VN (space group No. 194), (10-10) face by r2SCAN meta-GGA => surface energy σ 2.81 J/m2
LuTaOs4Sn2 (space group P4/mmm), (113) surface by r2SCAN meta-GGA => surface energy σ 2.30 J/m2
SnPo (space group No. 225), (211) face by r²SCAN+rVV10 => surface energy σ 0.43 J/m2
ScFe4Si2 (space group Pnnm), (100) surface by r2SCAN meta-GGA => surface energy σ 2.27 J/m2
Fe16Ti4Hf3Sb (space group No. 215), (211) face by r2SCAN meta-GGA => surface energy σ 2.48 J/m2
MoMnN (space group No. 31), (111) face by DFT (PBEsol) => surface energy σ 2.12 J/m2
MnNb2 (space group No. 139), (101) face, non-spin-polarized by r2SCAN meta-GGA => surface energy σ 2.83 J/m2
Tl6Se2S (space group No. 147), (0001) face by r²SCAN+rVV10 => surface energy σ 0.21 J/m2
V5B2As (space group No. 140), (105) face by DFT (PBEsol) => surface energy σ 3.09 J/m2
D03 NiFe3, (110) face by r2SCAN meta-GGA => surface energy σ 2.34 J/m2
MnSb2 (space group No. 205), (110) face by r2SCAN meta-GGA => surface energy σ 0.59 J/m2
SnGa2HgAs4 (space group No. 82), (103) face by r²SCAN+rVV10 => surface energy σ 0.75 J/m2
BiY4O4I (space group No. 65), (100) face by r2SCAN meta-GGA (remark: may be polar) => surface energy σ 1.35 J/m2
AgInS2 (space group P3m1), (10-10) surface by r2SCAN meta-GGA (remark: may be polar) => surface energy σ 0.43 J/m2
ZnHgMg2Te4 (space group No. 82), (100) face by r²SCAN+rVV10 => surface energy σ 0.55 J/m2
CuNOF4 (space group No. 9), (110) face by r²SCAN+U (remark: may be polar) => surface energy σ 0.62 J/m2